Q: What does TASK give for oxygen vacancy (V_O) close to the interface between amorphous SiO$_2$ and amorphous InGaZnO$_4$ (a-InGaZnO$_4$ side of interface 1, d = 0.8 Å) (remark: one site in one model; the glass itself may hold the carrier; a lower structure may be missing; the same calculation in HSE06 missed its lab check)?
A: The +2/0 CTL referenced to the VBM of amorphous InGaZnO$_4$ is 2.14 eV.

Task: estimate the HISS result for interstitial H atom in the vicinity of the a-Al$_2$O$_3$/a-InGaZnO$_4$ interface (within amorphous Al$_2$O$_3$, 5.2 Å off interface 2, attached to 1 O in charge state q = +1, to 1 Al in charge state q = -1) (remark: one site in one model; one charge is only metastable; the same calculation in HSE06 missed its lab check).
Answer: +1/0 CTL referenced to the VBM of amorphous InGaZnO$_4$ 6.23 eV and +1/-1 CTL referenced to the VBM of amorphous InGaZnO$_4$ 4.34 eV